Calculated properties

ordered HgSe0.125Te0.875 (P3m1, No. 156) by Stillinger-Weber (force field) → isotropic shear modulus μ (Hill approximation) 14.83 GPa, Young's modulus (Voigt–Reuss–Hill average) 39.92 GPa, single-crystal elastic constant C11 64.32 GPa, single-crystal elastic constant C12 34.52 GPa, single-crystal elastic constant C13 31.23 GPa, single-crystal elastic constant C33 67.29 GPa
ordered HgS0.25Se0.75 (Cm, No. 8) by MACE-MPA-0 (machine-learned potential) → isotropic shear modulus μ (Hill approximation) 12.40 GPa, Young's modulus (Voigt–Reuss–Hill average) 33.80 GPa, νH 0.363, polycrystalline longitudinal elastic wave velocity vl 2.793 km s⁻¹, transverse sound velocity vt of the polycrystalline aggregate 1.295 km s⁻¹, θD from the mean sound velocity 139.6 K
ordered MgS0.2Te0.8 (I-4m2, No. 119) by MACE-MPA-0 (machine-learned potential) → isotropic shear modulus μ (Hill approximation) 13.97 GPa, Young's modulus (Voigt–Reuss–Hill average) 37.61 GPa, single-crystal elastic constant C11 64.99 GPa, single-crystal elastic constant C12 23.28 GPa, single-crystal elastic constant C13 33.94 GPa, single-crystal elastic constant C33 55.04 GPa
VMnCd (I4mm) by MACE-MPA-0 (machine-learned potential) → isotropic shear modulus μ (Hill approximation) 56.21 GPa, Young's modulus (Voigt–Reuss–Hill average) 141.0 GPa, single-crystal elastic constant C11 161.1 GPa, single-crystal elastic constant C12 69.60 GPa, single-crystal elastic constant C13 69.48 GPa, single-crystal elastic constant C33 126.0 GPa
MoW2TiSi8 (Pmmm, No. 47) by PET-OMat-S (machine-learned potential) → isotropic shear modulus μ (Hill approximation) 145.5 GPa, Young's modulus (Voigt–Reuss–Hill average) 346.8 GPa, νH 0.192, polycrystalline longitudinal elastic wave velocity vl 7.176 km s⁻¹, transverse sound velocity vt of the polycrystalline aggregate 4.432 km s⁻¹, θD from the mean sound velocity 607.5 K
Zn2CdMgTe4 (P-42m, No. 111) by PET-MAD-S 1.6+D3(BJ) (machine-learned potential) → isotropic shear modulus μ (Hill approximation) 18.22 GPa, Young's modulus (Voigt–Reuss–Hill average) 48.02 GPa, single-crystal elastic constant C11 57.59 GPa, single-crystal elastic constant C12 35.86 GPa, single-crystal elastic constant C13 36.35 GPa, single-crystal elastic constant C33 62.63 GPa
CuLa2CaBa (P4/mmm, No. 123) by PET-OMAD-S (machine-learned potential) → isotropic shear modulus μ (Hill approximation) 17.46 GPa, Young's modulus (Voigt–Reuss–Hill average) 41.87 GPa, single-crystal elastic constant C11 64.64 GPa, single-crystal elastic constant C12 8.07 GPa, single-crystal elastic constant C13 6.12 GPa, single-crystal elastic constant C33 42.95 GPa
BTeF (R3m, No. 160) by PET-MAD-S 1.6+D3(BJ) (machine-learned potential) → isotropic shear modulus μ (Hill approximation) 23.08 GPa, Young's modulus (Voigt–Reuss–Hill average) 56.15 GPa, single-crystal elastic constant C11 131.2 GPa, single-crystal elastic constant C12 27.14 GPa, single-crystal elastic constant C13 4.50 GPa, single-crystal elastic constant C33 32.97 GPa
PbLiCsF6 (P312, No. 149) by GGA-PBEsol → isotropic shear modulus μ (Hill approximation) 9.45 GPa, Young's modulus (Voigt–Reuss–Hill average) 24.89 GPa, single-crystal elastic constant C11 38.56 GPa, single-crystal elastic constant C12 18.47 GPa, single-crystal elastic constant C13 14.46 GPa
TlInBi2S4 (R-3m), 1 + 1 superlattice by GGA-PBEsol → isotropic shear modulus μ (Hill approximation) 24.28 GPa, Young's modulus (Voigt–Reuss–Hill average) 61.98 GPa, single-crystal elastic constant C11 86.43 GPa, single-crystal elastic constant C12 26.49 GPa, single-crystal elastic constant C13 34.61 GPa, single-crystal elastic constant C33 56.86 GPa
VNb2TaN4 (P3m1, No. 156) by PET-MAD-S 1.6 (machine-learned potential) → isotropic shear modulus μ (Hill approximation) 219.3 GPa, Young's modulus (Voigt–Reuss–Hill average) 522.7 GPa, single-crystal elastic constant C11 546.4 GPa, single-crystal elastic constant C12 144.7 GPa, single-crystal elastic constant C13 112.7 GPa, single-crystal elastic constant C33 723.1 GPa
SnNi4La (Cmmm, No. 65) by PET-OMat-S (machine-learned potential) → isotropic shear modulus μ (Hill approximation) 50.25 GPa, Young's modulus (Voigt–Reuss–Hill average) 132.3 GPa, νH 0.317, polycrystalline longitudinal elastic wave velocity vl 4.698 km s⁻¹, transverse sound velocity vt of the polycrystalline aggregate 2.434 km s⁻¹, θD from the mean sound velocity 321.4 K
Ir2VW (P4/mmm, No. 123) by PET-OMat-S (machine-learned potential) → isotropic shear modulus μ (Hill approximation) 153.4 GPa, Young's modulus (Voigt–Reuss–Hill average) 389.3 GPa, single-crystal elastic constant C11 557.0 GPa, single-crystal elastic constant C12 89.91 GPa, single-crystal elastic constant C13 194.8 GPa, single-crystal elastic constant C33 452.4 GPa
CdZnPt8Co2 (I4/mmm, No. 139) by MACE-MPA-0 (machine-learned potential) → isotropic shear modulus μ (Hill approximation) 75.96 GPa, Young's modulus (Voigt–Reuss–Hill average) 203.8 GPa, maximum zone-centre vibrational frequency of the computational cell 206.9 1/cm, ΔH_mix relative to CoPt4Zn (P4/mmm) and CoPt4Cd (P4/mmm) 13.73 meV per atom, νH 0.341, polycrystalline longitudinal elastic wave velocity vl 4.294 km s⁻¹
AlGa5As6 (C222, No. 21) by PET-OMat-S (machine-learned potential) → isotropic shear modulus μ (Hill approximation) 39.11 GPa, Young's modulus (Voigt–Reuss–Hill average) 96.51 GPa, νH 0.234, theoretical Vickers hardness (Hv, empirical model) 5.906 GPa, polycrystalline longitudinal elastic wave velocity vl 4.842 km s⁻¹, transverse sound velocity vt of the polycrystalline aggregate 2.854 km s⁻¹
Hg4CdMg2S7 (R3m, No. 160) by GGA-PBEsol → isotropic shear modulus μ (Hill approximation) 16.50 GPa, Young's modulus (Voigt–Reuss–Hill average) 45.29 GPa, single-crystal elastic constant C11 88.46 GPa, single-crystal elastic constant C12 49.28 GPa, single-crystal elastic constant C13 42.13 GPa